At the optB88-vdW//r²SCAN+rVV10 level, the reaction [C4H10N]* + HfCl4 → Cl* + [C4H10N]HfCl3 at a full inhibitor layer of butylamine (bound by BuNH2 + OH* → C4H10N* + H2O; 4.2 per nm²), less one molecule per cell, on amorphous HfO2 film surface with an areal OH density of 6.7/nm² (1.19 nm² cell) (remark: not checked against measurements; from a constrained structure, not a true saddle; one patch of a glass that a learned potential made; the constraint may raise the top; the products lie above the transition state) shows a ΔE_TS (vs. separated reactants) of -1.05 eV.
According to RPBE//rev-vdW-DF2, CH3I on Mo(321) (remark: the same calculation in rev-vdW-DF2 missed its lab check on binding energies) has a Gibbs free energy change on adsorption (harmonic) at 200 °C and 10 Pa of 0.45 eV, a Gibbs free energy change on adsorption (harmonic) at 300 °C and 10 Pa of 0.67 eV and a Gibbs free energy change on adsorption (harmonic) at 400 °C and 10 Pa of 0.89 eV.
At the rev-vdW-DF2 level, an adsorbed Ru5 cluster on the basal plane of monolayer 1T-HfS2 (lowest form found, unreacted with the surface) (remark: the same calculation in r2SCAN+rVV10 missed its lab check; a larger cell may hold a lower, longer shape; rests on an intact structure that is metastable against reacting with the surface) shows a cluster binding energy per atom vs. separated adatoms on the surface (positive = bound) of 0.34 eV, an energy cost of splitting off one atom as an isolated adatom of 0.35 eV, an energy per atom above the bulk-metal reference of 1.91 eV and a cluster binding energy per atom with respect to atoms in vacuum (> 0 if bound) of 5.25 eV.
According to LAK on r²SCAN geometries, a Ga atom (neighbours O at 1.78, 1.80 and 1.80 Å; nearest metal Ga at 3.17 Å; 2.43 Å from the defect) at an O vacancy (charge +2; the missing O was bonded to 1 In, 1 Ga and 2 Zn; nearest metals In at 2.2 Å, Ga at 2.4 Å, Zn at 2.4 Å, Zn at 2.5 Å and In at 3.6 Å) in non-crystalline InGaZnO4 formed by cooling at 270 kelvin per picosecond (remark: such values missed their lab check; a learned potential made the glass) has a C_Q(⁷¹Ga) of 60.3 MHz and an EFG tensor asymmetry of 0.20.
According to PBEsol on r²SCAN geometries, an extra Be atom in amorphous SiO2 (Fermi level at mid-gap) (remark: not checked against measurements; a learned potential made the glass; no lower charge was tried) has a preferred charge state of 0.00 e.
According to r²SCAN + SOC + Boltzmann transport with a constant mean free path, NbSn2 in Fddd (r2SCAN structure, axes a < b < c) (remark: not checked against measurements) has a transverse orbital magnetoresistance Δρ/ρ at Bλ = 100 T nm (averaged over three axes) of 3.9 %, a transverse orbital magnetoresistance Δρ/ρ at Bλ = 1000 T nm (averaged over three axes) of 91 %, an orbital Δρ_∥/ρ_0 averaged over three axes at Bℓ = 100 T·nm of 1.5 % and an orbital Δρ_∥/ρ_0 averaged over three axes at Bℓ = 1000 T·nm of 25 %.
At the r²SCAN + a Boltzmann size-effect model level, Ti2Rh in #139 (averaged over orientations, single crystal with fully diffuse surfaces) (remark: not checked against measurements; its bulk resistivity comes from a calculation that missed its lab check) shows a thin-film resistivity at 295 K and 5 nm thickness of 25.3 micro-ohm cm, a thin-film resistivity at 295 K and 10 nm thickness of 18.2 micro-ohm cm, a thin-film resistivity at 295 K and 20 nm thickness of 14.3 micro-ohm cm and a thin-film resistivity at 295 K and 50 nm thickness of 11.9 micro-ohm cm.
According to LAK on r²SCAN geometries, an O atom (neighbours In at 2.04 Å (which has 5 O), In at 2.07 Å (3 O), In at 2.13 Å (5 O); 2.86 Å from the defect) at an O vacancy (charge +1; the missing O was bonded to 1 In and 2 Zn; nearest metals In at 1.7 Å, Zn at 2.1 Å, Zn at 2.7 Å, In at 3.6 Å and In at 3.6 Å) in amorphous oxide of In and Zn in the atomic ratio 5:1 (remark: a learned potential made the glass; this form is never the stable one in HSE06) has a s-channel spin population in the atom's projector augmented-wave sphere of 0.005 electrons and a p component of the local spin magnetization in the PAW sphere of 0.055 electrons.
According to rev-vdW-DF2, the surface reaction CH3CH2CH2CH3_ads → CH3CH2CH2CH2_ads + H_ads on single-crystal Ru(10-15) has a length of the breaking C-H bond in the transition state of 1.53 angstrom, a modulus of the imaginary harmonic frequency of the transition structure on a rigid slab of 836 cm^-1, a q_Bader(ads) at the TS of -0.12 e and an E_ZPE(TS) − E_ZPE(IS) of -0.17 eV.
At the unimolecular rate theory on r²SCAN-D4//PBE0-D3(BJ) level, gaseous CH2C(OH)CHCO (10 Pa in 100 Pa of N2) (remark: the same calculation in ωB97M-V missed its lab check on main-group rates; faster routes may be missing; the fastest channel needs a change of spin, so may be far slower; a species has a lower, rearranged form) shows a log10 of the upper-bound overall first-order rate of one-step unimolecular decomposition in s⁻¹ at 100 °C of -20.5, a log10 of the upper-bound overall first-order rate of one-step unimolecular decomposition in s⁻¹ at 200 °C of -13.2, a log10 of the upper-bound overall first-order rate of one-step unimolecular decomposition in s⁻¹ at 300 °C of -8.0, a log10 of the upper-bound overall first-order rate of one-step unimolecular decomposition in s⁻¹ at 400 °C of -4.3 and a temperature for an upper-limit total one-step unimolecular decomposition rate of 0.01 s⁻¹ of 485 °C.
At the r²SCAN+rVV10//rev-vdW-DF2 level, the surface reaction CH2CHC(O)CHCHCHCH* + O* ⟶ CH2CHC(O)CHCHCHC* + OH* on the Ni(111) slab (remark: not checked against measurements; close to its periodic image, so may depend on the cell's size) shows a reaction energy E_rxn, non-interacting separate adsorbates of 0.01 eV.
At the harmonic transition-state theory on r²SCAN+rVV10//rev-vdW-DF2 level, the reaction CHNH* → HCN* + H* on Si-terminated tetragonal MoSi2(112) (remark: the same calculation in rev-vdW-DF2 missed its lab check on barriers; the surface itself rearranges) shows a base-10 logarithm of the per-site reverse rate constant in s⁻¹ at 300 °C and unit coverages of -0.1.
According to DFT (r2SCAN), Sb_Ta in a-Ta2N (mean over sites) (remark: not checked against measurements; a learned potential made the glass; only 1 site gave a value; sites were chosen for an easy hop of the host's atom) has a migration barrier into a neighboring Ta vacancy of 1.88 eV.
According to HSE06 ΔSCF on r²SCAN geometries, a vacancy of Hf next to a vacancy of O in HfSiO4 in I41/amd (charge -2, atom: Hf with 7 O at 1.97 to 2.42 Å, 2.3 Å from the defect) (remark: such values missed their lab check, which had only other elements; the frozen core may make Hf's shifts 10 to 20% too large) has a binding-energy shift of the Hf 4f photoemission peak from its position in the defect-free material of -0.40 eV.
According to DFT (r2SCAN), an O atom (bonded to 1 Ga and 2 Zn; 2.64 Å from the defect) at an O vacancy holding two H (charge 0; as two H on metals; the missing O was bonded to 3 In and 1 Zn; nearest metals In at 2.1 Å, Zn at 2.3 Å, In at 2.5 Å, In at 2.6 Å and Zn at 3.4 Å) in a-InGaZnO (In:Ga:Zn = 1:1:2) (remark: not checked against measurements; a learned potential made the glass; includes a lasting rearrangement of the glass; with the core hole its sign may differ) has an initial-state O 1s core-level binding energy shift relative to the O average in the defect-free film of 0.17 eV and an O 1s binding energy shift in the initial-state approximation, relative to the same atom without the defect of -0.11 eV.
At the LAK level, an O vacancy in a stack of amorphous Al2O3 between Ru(0001) electrodes (7.1 Å from the electrode's outer plane at interface 1, in the amorphous Al2O3, at a site bonded to 3 Al, 10.5×10¹³ per cm²) (remark: one site in one model) shows a Bader electron transfer from the defect to the electrode of 1.18.